{"compound": "bixbyite In2O3", "space_group": "Ia-3", "system": "Ge on In's site next to interstitial F, charge 0, on the In site with 6 O at 2.18 Å", "method": "r2SCAN", "atoms-in-molecules (AIM) charge of one indium atom 4.3 Å from the defect's center [e]": 1.98, "atoms-in-molecules (AIM) charge of one indium atom 5.6 Å from the defect's center [e]": 1.94}
{"compound": "pristine am-InGaZnO4 surface", "system": "In atom (bonded to 3 N, and to 2 O of the surface) of intact adsorbed In(NMe2)3, θ = 0.86 nm⁻²", "method": "r2SCAN on r2SCAN+rVV10 geometries", "remark": "one small patch, and a learned potential made the glass", "Bader charge on In in the ground state [e]": 1.71, "q_Bader(In) with the core hole (hole charge included) [e]": 2.04, "gain in QTAIM electron population of the adsorbate due to the core hole (exaggerates the charge transfer)": 0.28}